Computed values

At the r²SCAN0 level, CsLiSiF6 (P3m1) shows a calculated minimum direct band gap of 10.89 eV, a density ρ of 2.85 g/cm³ and a decomposition energy (negative if stable) of 69 meV atom⁻¹. According to r2SCAN, BaEu2TiO5 (Immm) has a density ρ of 7.11 g/cm³, a decomposition energy (negative if stable) of 1 meV atom⁻¹, an energy of cohesion of 6.07 eV atom⁻¹ and a DOS(EF) of 0.17 per eV per atom.